First-principles data

We ran PBEsol on HSE06 geometries on the Zr_Hf–H_i complex in monoclinic HfO2 (charge 0, spin 1/2, about C1 symmetry, nucleus: Hf with 7 O at 2.05 to 2.25 Å, 3.53 Å from the atom with the most spin) (remark: this charge is never the stable one) and found that its net spin on the atom (in its Voronoi cell) is 0.015 electrons.